{"formula": "TaVO5(010)", "sg": "#11", "case": "film 9.3 angstroms in thickness", "xc": "DFT (r2SCAN)", "⟨d_NN⟩ [Å]": 1.775, "extent of the slab's atomic coordinates along the surface normal [Å]": 8.492, "min. internuclear distance [Å]": 1.579}
{"formula": "SnGeSiN4", "case": "(100)-cut slab, about 14 Å thick, orientation given in the ordered crystal's axes, with hafnium in place of the outermost tin", "xc": "DFT (PBEsol)", "⟨d_NN⟩ [Å]": 1.807, "height difference Δz between the highest and lowest atoms [Å]": 12.70, "first-neighbor distance from a substitutional site to the film's host atoms [Å]": 1.956}
{"formula": "TiW", "sg": "P21/m", "case": "(001) surface, 15.4 Å film", "xc": "DFT (PBEsol)", "⟨d_NN⟩ [Å]": 2.631, "extent of the slab's atomic coordinates along the surface normal [Å]": 13.84, "min. internuclear distance [Å]": 2.532}
{"formula": "rutile titanium dioxide(001)", "case": "film 4.4 angstroms in thickness", "xc": "DFT (PBEsol)", "⟨d_NN⟩ [Å]": 1.865, "extent of the slab's atomic coordinates along the surface normal [Å]": 2.857, "min. internuclear distance [Å]": 1.849}
{"formula": "SnGeSb4Te8", "sg": "#12", "case": "atomically thin sheet, 2 monolayers", "xc": "rev-vdW-DF2", "⟨d_NN⟩ [Å]": 3.022, "height difference Δz between the highest and lowest atoms [Å]": 24.80, "mean interlayer d-spacing [Å]": 13.77}
{"formula": "epsilon-Au3In(100)", "case": "film 4.8 angstroms in thickness", "xc": "DFT (PBE)", "⟨d_NN⟩ [Å]": 2.963, "extent of the slab's atomic coordinates along the surface normal [Å]": 2.563, "min. internuclear distance [Å]": 2.924}
{"formula": "InGaAlP3(010)", "sg": "#8", "case": "film 6.0 angstroms in thickness", "xc": "DFT (PBE)", "⟨d_NN⟩ [Å]": 2.390, "extent of the slab's atomic coordinates along the surface normal [Å]": 4.549, "min. internuclear distance [Å]": 2.334}
{"formula": "alpha-SnO", "sg": "P4/nmm", "case": "sheet, 2 layers", "xc": "PBE+D3(BJ)", "⟨d_NN⟩ [Å]": 2.246, "height difference Δz between the highest and lowest atoms [Å]": 7.176, "mean interlayer d-spacing [Å]": 4.823}
{"formula": "zinc blende mercury telluride(110)", "case": "film 9.2 angstroms in thickness", "xc": "DFT (PBEsol)", "⟨d_NN⟩ [Å]": 2.761, "extent of the slab's atomic coordinates along the surface normal [Å]": 7.415, "min. internuclear distance [Å]": 2.754}
{"formula": "CoNiGeSi(010)", "sg": "#31", "case": "film 15.8 angstroms in thickness", "xc": "DFT (PBEsol)", "⟨d_NN⟩ [Å]": 2.288, "extent of the slab's atomic coordinates along the surface normal [Å]": 14.97, "min. internuclear distance [Å]": 2.240}
{"formula": "ordered MgI1.25Br0.75", "sg": "#8", "case": "atomically thin sheet, 2 monolayers", "xc": "r2SCAN+D3(BJ)", "⟨d_NN⟩ [Å]": 2.780, "height difference Δz between the highest and lowest atoms [Å]": 10.24, "mean interlayer d-spacing [Å]": 6.784}
{"formula": "PtNiGa2(110)", "sg": "#123", "case": "film 4.2 angstroms in thickness", "xc": "DFT (PBEsol)", "⟨d_NN⟩ [Å]": 2.525, "extent of the slab's atomic coordinates along the surface normal [Å]": 2.319, "min. internuclear distance [Å]": 2.496}